Relaxed structures from a DFT study of W on Si's site at the Frank partial of interstitial type in Si (Fd-3m)

They can include metastable forms and reference structures, such as a clean host or a free molecule. Learned potentials proposed many of the starting structures, and made any amorphous part.

The defect in the dipole's cell (Si623W, net moment 2 μB), relaxed in r2SCAN:
624
Lattice="20.0514 -20.3168 -0.0005 20.2121 20.3168 -0.0013 0 0 15.3992" pbc="T T T"
Si 25.358 -12.39 0.02
Si 18.649 -9.759 0.018
Si 14.111 -9.167 0.002
Si 20.897 -9.009 0.039
Si 14.13 -6.774 0.042
Si 25.557 6.786 0.041
Si 18.796 9.021 0.039
Si 25.571 9.178 0.001
Si 21.044 9.771 0.017
Si 14.337 12.402 0.02
Si 25.375 -10.047 0.059
Si 27.66 -9.516 0.104
Si 27.654 -7.134 0.12
Si 20.921 -6.658 0.08
Si 29.918 -6.551 0.132
Si 23.2 -5.969 0.101
Si 16.364 -5.898 0.07
Si 23.243 -3.593 0.142
Si 16.379 -3.517 0.12
Si 11.796 -2.811 0.121
Si 18.658 -2.737 0.13
Si 21.033 2.75 0.129
Si 27.893 2.825 0.119
Si 23.31 3.531 0.118
Si 16.449 3.606 0.141
Si 23.323 5.911 0.066
Si 16.493 5.982 0.101
Si 9.778 6.564 0.132
Si 18.771 6.67 0.079
Si 12.041 7.146 0.12
Si 12.041 9.528 0.104
Si 14.324 10.058 0.059
Si 29.936 -4.154 0.177
Si 25.529 -2.884 0.169
Si 18.708 -0.365 0.194
Si 20.983 0.378 0.194
Si 14.163 2.899 0.169
Si 9.758 4.166 0.177
Si 25.518 -0.462 0.281
Si 14.172 0.479 0.282
Si 11.913 -0.293 0.427
Si 27.777 0.307 0.426
Si 8.302 -1.339 1.471
Si 31.391 1.351 1.468
Si 6.015 -1.136 1.596
Si 33.678 1.147 1.593
Si 19.749 -19.15 1.745
Si 35.848 -1.945 1.735
Si 33.738 -1.114 1.651
Si 5.956 1.125 1.654
Si 3.846 1.956 1.736
Si 37.815 1.979 1.728
Si 22.091 18.348 1.729
Si 19.944 19.156 1.746
Si 17.562 -15.996 1.832
Si 6.385 -4.769 1.839
Si 8.503 -3.635 1.839
Si 31.188 3.647 1.836
Si 33.305 4.78 1.836
Si 22.131 16.007 1.833
Si 24.12 -16.061 1.866
Si 19.757 -15.205 1.85
Si 26.444 -13.25 1.943
Si 13.076 -13.211 1.864
Si 19.753 -12.874 1.893
Si 15.259 -12.234 1.884
Si 21.988 -12.143 1.919
Si 15.267 -9.876 1.924
Si 10.794 -9.577 1.884
Si 17.497 -9.018 1.936
Si 10.851 -7.197 1.886
Si 33.331 -4.73 1.895
Si 35.627 -4.245 1.867
Si 6.364 4.741 1.897
Si 28.834 7.208 1.884
Si 22.19 9.031 1.946
Si 28.875 9.587 1.886
Si 24.417 9.887 1.924
Si 17.705 12.155 1.918
Si 24.428 12.245 1.886
Si 19.939 12.884 1.896
Si 26.611 13.222 1.865
Si 13.252 13.262 1.944
Si 19.937 15.215 1.852
Si 28.746 -10.437 2.029
Si 22.011 -9.807 1.961
Si 24.288 -9.18 1.985
Si 31.001 -7.488 2.041
Si 24.307 -6.817 2.023
Si 17.516 -6.656 1.99
Si 26.588 -6.198 2.048
Si 12.973 -6.032 1.97
Si 19.779 -5.881 2.009
Si 12.964 -3.594 2.035
Si 15.223 -2.732 2.049
Si 24.465 2.748 2.05
Si 19.88 3.53 2.05
Si 26.725 3.608 2.034
Si 19.913 5.894 2.008
Si 26.713 6.045 1.969
Si 13.107 6.211 2.049
Si 22.174 6.669 1.988
Si 15.387 6.829 2.023
Si 8.695 7.5 2.041
Si 15.41 9.192 1.986
Si 17.684 9.82 1.961
Si 10.959 10.449 2.03
Si 26.624 -3.79 2.084
Si 19.811 -3.517 2.051
Si 28.902 -3.146 2.137
Si 22.099 -2.787 2.069
Si 22.123 -0.41 2.126
Si 17.568 0.423 2.126
Si 17.593 2.8 2.069
Si 10.792 3.158 2.137
Si 13.069 3.804 2.085
Si 15.302 -0.337 2.178
Si 24.389 0.352 2.178
Si 28.814 -0.707 2.426
Si 10.877 0.72 2.426
Si 8.827 -0.069 3.334
Si 30.866 0.08 3.33
Si 5.039 -1.928 3.543
Si 34.655 1.938 3.54
Si 32.538 -1.586 3.57
Si 2.885 -1.161 3.645
Si 36.81 1.17 3.642
Si 7.155 1.597 3.574
Si 20.763 -18.35 3.673
Si 36.846 -1.143 3.659
Si 2.849 1.152 3.66
Si 18.932 18.354 3.676
Si 20.837 -16.01 3.765
Si 23.05 -15.263 3.794
Si 16.465 -15.23 3.763
Si 16.427 -12.909 3.805
Si 23.081 -12.949 3.839
Si 18.64 -12.102 3.819
Si 11.934 -10.237 3.809
Si 18.654 -9.763 3.847
Si 14.087 -9.167 3.839
Si 9.704 -6.543 3.802
Si 5.182 -4.217 3.755
Si 9.726 -4.152 3.787
Si 32.248 -3.871 3.817
Si 7.446 3.882 3.819
Si 29.963 4.163 3.784
Si 34.509 4.227 3.752
Si 29.981 6.553 3.799
Si 32.114 7.715 3.791
Si 27.734 10.246 3.814
Si 21.049 12.111 3.825
Si 27.782 12.611 3.794
Si 23.262 12.919 3.807
Si 16.615 12.96 3.84
Si 23.226 15.241 3.764
Si 16.645 15.273 3.795
Si 18.861 16.012 3.772
Si 25.361 -12.391 3.868
Si 25.386 -10.047 3.901
Si 27.667 -9.516 3.949
Si 20.899 -9.007 3.888
Si 14.128 -6.773 3.891
Si 20.921 -6.657 3.93
Si 16.362 -5.89 3.914
Si 23.324 5.912 3.916
Si 18.771 6.67 3.929
Si 25.558 6.786 3.891
Si 18.796 9.021 3.889
Si 25.575 9.178 3.851
Si 21.043 9.771 3.868
Si 14.322 10.059 3.909
Si 14.336 12.402 3.87
Si 27.655 -7.134 3.969
Si 29.918 -6.551 3.981
Si 23.201 -5.969 3.951
Si 29.937 -4.154 4.026
Si 23.243 -3.593 3.991
Si 16.378 -3.511 3.967
Si 25.529 -2.884 4.018
Si 11.797 -2.812 3.97
Si 18.658 -2.737 3.98
Si 18.708 -0.365 4.043
Si 20.984 0.379 4.043
Si 21.033 2.751 3.979
Si 27.892 2.825 3.968
Si 14.163 2.897 4.019
Si 23.311 3.531 3.968
Si 16.45 3.605 3.991
Si 9.758 4.167 4.027
Si 16.493 5.981 3.951
Si 9.777 6.564 3.982
Si 12.04 7.146 3.97
Si 12.038 9.529 3.953
Si 25.518 -0.462 4.13
Si 14.173 0.475 4.131
Si 11.914 -0.294 4.276
Si 27.778 0.307 4.276
Si 8.302 -1.339 5.321
Si 31.39 1.35 5.318
Si 6.015 -1.136 5.446
Si 33.677 1.144 5.441
Si 33.737 -1.117 5.5
Si 5.955 1.126 5.504
Si 19.75 -19.147 5.596
Si 35.848 -1.945 5.585
Si 3.846 1.956 5.587
Si 37.815 1.979 5.578
Si 22.091 18.349 5.579
Si 19.944 19.159 5.596
Si 24.119 -16.061 5.717
Si 17.561 -15.995 5.682
Si 19.761 -15.217 5.692
Si 13.074 -13.213 5.712
Si 19.766 -12.888 5.724
Si 15.254 -12.236 5.73
Si 10.799 -9.577 5.739
Si 17.445 -9.007 5.729
Si 10.852 -7.198 5.737
Si 6.386 -4.769 5.689
Si 33.331 -4.729 5.745
Si 35.626 -4.245 5.717
Si 8.503 -3.635 5.689
Si 31.186 3.646 5.685
Si 6.363 4.741 5.747
Si 33.303 4.778 5.685
Si 28.836 7.209 5.735
Si 28.88 9.588 5.738
Si 24.429 12.245 5.735
Si 19.939 12.884 5.746
Si 26.612 13.222 5.715
Si 19.937 15.215 5.702
Si 22.131 16.007 5.683
Si 26.444 -13.25 5.794
Si 21.994 -12.143 5.768
Si 15.231 -9.88 5.761
Si 22.035 -9.809 5.794
Si 24.306 -9.18 5.826
Si 17.515 -6.643 5.838
Si 12.973 -6.032 5.82
Si 26.715 6.045 5.819
Si 22.174 6.669 5.837
Si 22.191 9.031 5.795
Si 15.409 9.192 5.836
Si 17.683 9.82 5.811
Si 24.419 9.887 5.773
Si 17.705 12.155 5.768
Si 13.252 13.262 5.794
Si 28.742 -10.437 5.881
Si 31 -7.488 5.891
Si 24.309 -6.815 5.872
Si 26.589 -6.197 5.898
Si 19.782 -5.881 5.858
Si 26.625 -3.789 5.933
Si 12.965 -3.595 5.885
Si 19.812 -3.518 5.9
Si 22.1 -2.785 5.919
Si 15.225 -2.734 5.901
Si 24.466 2.749 5.9
Si 17.593 2.799 5.919
Si 19.881 3.53 5.9
Si 26.725 3.608 5.884
Si 13.069 3.803 5.934
Si 19.913 5.893 5.857
Si 13.107 6.211 5.898
Si 15.386 6.829 5.872
Si 8.695 7.5 5.892
Si 10.956 10.449 5.882
Si 28.903 -3.145 5.986
Si 22.124 -0.409 5.976
Si 15.302 -0.339 6.029
Si 17.569 0.422 5.976
Si 24.39 0.353 6.028
Si 10.792 3.158 5.987
Si 28.815 -0.706 6.276
Si 10.878 0.72 6.276
Si 8.827 -0.069 7.183
Si 30.867 0.08 7.181
Si 5.038 -1.927 7.393
Si 32.539 -1.585 7.421
Si 7.155 1.597 7.424
Si 34.651 1.931 7.389
Si 20.761 -18.342 7.526
Si 2.883 -1.158 7.495
Si 36.846 -1.143 7.509
Si 2.847 1.155 7.511
Si 36.809 1.171 7.492
Si 18.932 18.354 7.526
Si 20.833 -15.999 7.622
Si 23.05 -15.262 7.645
Si 16.454 -15.243 7.613
Si 5.182 -4.216 7.604
Si 9.726 -4.152 7.637
Si 29.965 4.164 7.635
Si 34.5 4.218 7.602
Si 29.985 6.555 7.65
Si 32.119 7.717 7.643
Si 27.782 12.611 7.644
Si 23.226 15.241 7.614
Si 16.645 15.273 7.645
Si 18.861 16.012 7.622
Si 16.404 -12.922 7.655
Si 23.081 -12.948 7.69
Si 25.36 -12.39 7.72
Si 18.637 -12.172 7.662
Si 11.946 -10.235 7.665
W 18.645 -9.745 7.721
Si 14.102 -9.163 7.702
Si 20.982 -8.989 7.742
Si 14.129 -6.772 7.742
Si 9.704 -6.543 7.652
Si 32.248 -3.871 7.667
Si 7.446 3.882 7.669
Si 25.558 6.786 7.741
Si 18.796 9.021 7.738
Si 25.575 9.178 7.701
Si 21.044 9.771 7.717
Si 27.735 10.246 7.665
Si 21.05 12.111 7.674
Si 14.336 12.402 7.72
Si 23.262 12.919 7.656
Si 16.615 12.96 7.69
Si 25.377 -10.046 7.759
Si 27.66 -9.516 7.803
Si 27.655 -7.133 7.82
Si 20.932 -6.637 7.781
Si 29.918 -6.551 7.832
Si 23.212 -5.955 7.802
Si 16.363 -5.898 7.77
Si 23.25 -3.583 7.842
Si 16.378 -3.518 7.819
Si 11.797 -2.812 7.82
Si 18.658 -2.739 7.83
Si 21.033 2.75 7.829
Si 27.894 2.827 7.819
Si 23.311 3.531 7.818
Si 16.45 3.606 7.841
Si 23.324 5.911 7.766
Si 16.493 5.981 7.8
Si 9.777 6.564 7.832
Si 18.771 6.67 7.779
Si 12.04 7.146 7.82
Si 12.038 9.529 7.803
Si 14.322 10.059 7.758
Si 29.936 -4.154 7.876
Si 25.535 -2.877 7.868
Si 18.708 -0.367 7.893
Si 20.983 0.378 7.893
Si 14.163 2.897 7.868
Si 9.758 4.167 7.877
Si 25.521 -0.457 7.98
Si 14.173 0.475 7.981
Si 11.914 -0.294 8.126
Si 27.78 0.31 8.126
Si 8.302 -1.339 9.171
Si 31.391 1.351 9.168
Si 6.015 -1.136 9.296
Si 33.678 1.144 9.295
Si 19.749 -19.147 9.446
Si 35.848 -1.945 9.435
Si 33.738 -1.116 9.352
Si 5.955 1.126 9.354
Si 3.846 1.957 9.437
Si 37.815 1.981 9.428
Si 22.09 18.349 9.429
Si 19.944 19.159 9.446
Si 17.561 -15.994 9.533
Si 6.386 -4.769 9.539
Si 8.503 -3.636 9.538
Si 31.186 3.646 9.537
Si 33.303 4.779 9.537
Si 22.131 16.008 9.533
Si 24.119 -16.06 9.568
Si 19.759 -15.208 9.556
Si 13.075 -13.212 9.566
Si 26.444 -13.249 9.645
Si 19.762 -12.874 9.608
Si 15.255 -12.235 9.589
Si 21.994 -12.141 9.617
Si 15.235 -9.879 9.634
Si 10.8 -9.577 9.59
Si 10.852 -7.197 9.587
Si 33.331 -4.729 9.596
Si 35.626 -4.245 9.567
Si 6.363 4.741 9.597
Si 28.836 7.209 9.585
Si 22.191 9.031 9.645
Si 28.88 9.588 9.589
Si 24.419 9.887 9.623
Si 17.705 12.155 9.618
Si 24.429 12.245 9.585
Si 19.939 12.884 9.595
Si 26.612 13.222 9.564
Si 13.252 13.262 9.644
Si 19.937 15.215 9.551
Si 28.743 -10.437 9.732
Si 22.04 -9.806 9.679
Si 24.31 -9.179 9.698
Si 17.446 -8.992 9.714
Si 31 -7.488 9.741
Si 24.311 -6.814 9.724
Si 17.51 -6.632 9.701
Si 26.59 -6.196 9.748
Si 12.973 -6.032 9.671
Si 19.78 -5.879 9.711
Si 12.965 -3.594 9.736
Si 24.466 2.749 9.75
Si 19.881 3.53 9.75
Si 26.726 3.608 9.734
Si 19.913 5.894 9.707
Si 26.715 6.045 9.669
Si 13.107 6.211 9.748
Si 22.175 6.669 9.687
Si 15.386 6.829 9.722
Si 8.695 7.5 9.742
Si 15.409 9.192 9.685
Si 17.683 9.82 9.66
Si 10.956 10.449 9.731
Si 26.626 -3.788 9.784
Si 19.812 -3.517 9.752
Si 28.903 -3.144 9.837
Si 22.1 -2.784 9.769
Si 15.225 -2.734 9.752
Si 22.124 -0.408 9.826
Si 17.569 0.423 9.825
Si 17.593 2.799 9.768
Si 10.792 3.158 9.837
Si 13.069 3.803 9.784
Si 15.302 -0.339 9.878
Si 24.39 0.354 9.878
Si 28.815 -0.706 10.126
Si 10.878 0.72 10.126
Si 8.827 -0.069 11.033
Si 30.867 0.081 11.031
Si 5.038 -1.927 11.243
Si 34.655 1.939 11.24
Si 32.538 -1.586 11.272
Si 2.884 -1.159 11.345
Si 36.81 1.171 11.342
Si 7.155 1.597 11.273
Si 20.762 -18.346 11.377
Si 36.847 -1.142 11.359
Si 2.849 1.154 11.361
Si 18.932 18.354 11.375
Si 20.835 -16.005 11.476
Si 23.05 -15.262 11.496
Si 16.465 -15.229 11.464
Si 16.428 -12.907 11.507
Si 23.081 -12.947 11.54
Si 18.639 -12.098 11.526
Si 11.936 -10.236 11.522
Si 9.704 -6.542 11.502
Si 5.182 -4.217 11.454
Si 9.726 -4.152 11.487
Si 32.249 -3.871 11.518
Si 7.446 3.882 11.518
Si 29.963 4.163 11.485
Si 34.509 4.228 11.452
Si 29.982 6.553 11.501
Si 32.115 7.716 11.494
Si 27.735 10.247 11.515
Si 21.05 12.111 11.524
Si 27.782 12.611 11.494
Si 23.262 12.919 11.506
Si 16.615 12.96 11.54
Si 23.226 15.241 11.463
Si 16.645 15.273 11.495
Si 18.861 16.012 11.472
Si 25.361 -12.39 11.571
Si 25.388 -10.047 11.617
Si 18.652 -9.759 11.587
Si 14.09 -9.166 11.563
Si 20.9 -9.006 11.59
Si 14.128 -6.772 11.593
Si 20.922 -6.656 11.631
Si 16.359 -5.882 11.629
Si 23.324 5.912 11.616
Si 16.493 5.981 11.65
Si 18.771 6.67 11.629
Si 25.558 6.786 11.591
Si 18.796 9.021 11.588
Si 25.575 9.178 11.551
Si 21.043 9.771 11.566
Si 14.322 10.059 11.608
Si 14.336 12.402 11.57
Si 27.668 -9.516 11.658
Si 27.656 -7.133 11.67
Si 29.919 -6.551 11.682
Si 23.201 -5.968 11.651
Si 29.937 -4.154 11.727
Si 23.244 -3.592 11.691
Si 16.376 -3.506 11.675
Si 25.53 -2.883 11.718
Si 11.797 -2.812 11.67
Si 18.658 -2.735 11.68
Si 18.708 -0.364 11.744
Si 20.984 0.379 11.743
Si 21.033 2.751 11.679
Si 27.892 2.825 11.669
Si 14.163 2.897 11.718
Si 23.311 3.532 11.668
Si 16.45 3.605 11.69
Si 9.758 4.167 11.727
Si 9.777 6.564 11.682
Si 12.041 7.146 11.67
Si 12.038 9.529 11.653
Si 25.518 -0.461 11.83
Si 14.173 0.475 11.831
Si 11.914 -0.294 11.976
Si 27.778 0.308 11.976
Si 8.302 -1.339 13.02
Si 31.392 1.351 13.018
Si 6.015 -1.136 13.145
Si 33.679 1.147 13.143
Si 33.739 -1.114 13.201
Si 5.956 1.126 13.204
Si 19.749 -19.148 13.297
Si 35.848 -1.945 13.284
Si 3.846 1.957 13.287
Si 37.815 1.98 13.278
Si 22.091 18.349 13.279
Si 19.944 19.157 13.296
Si 24.12 -16.06 13.418
Si 17.561 -15.995 13.382
Si 19.756 -15.203 13.401
Si 13.077 -13.21 13.414
Si 19.753 -12.872 13.444
Si 15.26 -12.233 13.435
Si 10.795 -9.577 13.445
Si 10.851 -7.197 13.437
Si 6.385 -4.769 13.388
Si 33.332 -4.729 13.446
Si 35.627 -4.244 13.416
Si 8.503 -3.635 13.388
Si 31.188 3.647 13.386
Si 6.364 4.741 13.447
Si 33.306 4.781 13.386
Si 28.834 7.209 13.435
Si 28.876 9.588 13.441
Si 24.429 12.245 13.435
Si 19.939 12.884 13.445
Si 26.611 13.222 13.414
Si 19.937 15.215 13.401
Si 22.131 16.007 13.383
Si 26.444 -13.25 13.495
Si 21.988 -12.142 13.467
Si 15.268 -9.875 13.473
Si 22.011 -9.806 13.51
Si 24.288 -9.18 13.537
Si 17.498 -9.017 13.506
Si 17.516 -6.654 13.54
Si 12.972 -6.032 13.522
Si 26.714 6.045 13.519
Si 22.174 6.669 13.537
Si 22.19 9.031 13.495
Si 15.409 9.192 13.535
Si 17.684 9.82 13.51
Si 24.417 9.888 13.472
Si 17.705 12.155 13.468
Si 13.253 13.262 13.494
Si 28.747 -10.437 13.584
Si 31.001 -7.488 13.591
Si 24.308 -6.816 13.573
Si 26.588 -6.198 13.598
Si 19.779 -5.88 13.559
Si 26.624 -3.79 13.633
Si 12.964 -3.594 13.586
Si 19.811 -3.516 13.6
Si 22.099 -2.786 13.619
Si 15.222 -2.729 13.605
Si 24.465 2.749 13.6
Si 17.593 2.8 13.619
Si 19.88 3.53 13.6
Si 26.725 3.608 13.584
Si 13.07 3.803 13.633
Si 19.912 5.894 13.557
Si 13.107 6.211 13.598
Si 15.387 6.829 13.572
Si 8.695 7.5 13.592
Si 10.959 10.449 13.583
Si 28.902 -3.145 13.686
Si 22.123 -0.41 13.675
Si 15.301 -0.335 13.731
Si 17.568 0.424 13.676
Si 24.389 0.353 13.728
Si 10.792 3.158 13.686
Si 28.815 -0.706 13.976
Si 10.878 0.72 13.975
Si 8.827 -0.069 14.883
Si 30.867 0.081 14.88
Si 5.038 -1.927 15.092
Si 32.539 -1.585 15.12
Si 7.156 1.596 15.123
Si 34.655 1.939 15.09
Si 20.762 -18.344 15.225
Si 2.884 -1.159 15.194
Si 36.846 -1.143 15.209
Si 2.848 1.154 15.21
Si 36.81 1.17 15.192
Si 18.932 18.353 15.225
Si 20.833 -16.002 15.32
Si 23.049 -15.261 15.344
Si 16.466 -15.229 15.313
Si 5.182 -4.217 15.304
Si 9.725 -4.151 15.337
Si 29.964 4.163 15.334
Si 34.51 4.228 15.301
Si 29.984 6.554 15.349
Si 32.118 7.716 15.342
Si 27.78 12.611 15.343
Si 23.226 15.241 15.313
Si 16.645 15.273 15.344
Si 18.861 16.011 15.321
Si 16.429 -12.907 15.355
Si 23.078 -12.947 15.389
Si 18.642 -12.1 15.372
Si 11.949 -10.236 15.365
Si 9.702 -6.541 15.351
Si 32.248 -3.871 15.367
Si 7.447 3.882 15.368
Si 27.728 10.247 15.364
Si 21.049 12.111 15.374
Si 23.262 12.919 15.356
Si 16.615 12.96 15.39
